1. Cd1 Co1 Mg30 O32 (space group P4/mmm): r²SCAN+U r2SCAN+U BTE phonon MFP at 50% thermal conductivity accumulation at room temperature 275.1 nm, r2SCAN+U BTE 4ph share of heat-carrying phonon scattering at room temperature 3.0 %, r2SCAN+U isotope effect P = κ_pure/κ_nat − 1 on the lattice thermal conductivity at room temperature 3.8 %
2. B3 Ta1 V1 (space group Cmcm): r²SCAN, harmonic highest frequency in the r²SCAN phonon dispersion 851 cm⁻¹, lowest wavenumber of the cell-doubling phonons calculated with r2SCAN (negative if imaginary) 68 cm⁻¹, ratio of upper to lower edge energy of the lowest-energy phonon gap with the r2SCAN meta-GGA (taken as 1 if gapless) 1.37, volumetric heat capacity at 298 K in the harmonic approximation (r2SCAN) 2.973 MJ/(m³·K)